DFT results

We ran rev-vdW-DF2 on Ta_5/ML-MoTe₂ (ML = monolayer) (lowest form found, unreacted with the surface) (remark: the same calculation in r2SCAN+rVV10 missed its lab check; rests on an intact structure that is metastable against reacting with the surface) and found that its energy gain per atom on clustering of isolated adatoms (positive if clustering is favourable) is 3.12 eV, its energy to remove one atom from the cluster as an isolated adatom is 4.38 eV and its energy to split into supported clusters of 3 and 2 atoms is 5.61 eV.

When a cluster of 6 Mg atoms on adsorbate-free Si(100) in the p(2×2) buckled-dimer reconstruction (lowest form found, unreacted with the surface) is calculated with HSE06+D3(BJ)//r2SCAN+rVV10 (remark: the same calculation in r2SCAN+rVV10 missed its lab check; may include a change of the surface itself; the program warned about an electronic state), the energy gain per atom on clustering of isolated adatoms (positive if clustering is favourable) is 0.06 eV.

We ran r2SCAN+rVV10 on Mn_6 cluster on TiN(111) with O at 100% of the next-layer N sites (lowest form found, unreacted with the surface) (remark: this method missed its lab check; a larger cell may hold a lower, longer shape; an idealized termination) and found that its energy gain per atom on clustering of isolated adatoms (positive if clustering is favourable) is -0.06 eV, its energy to remove one atom from the cluster as an isolated adatom is -0.02 eV, its E_bind per atom, free-atom reference (positive = stable) is 2.67 eV, its energy to split into supported clusters of 4 and 2 atoms is -0.16 eV and its energy to split into supported clusters of 3 and 3 atoms is -0.35 eV.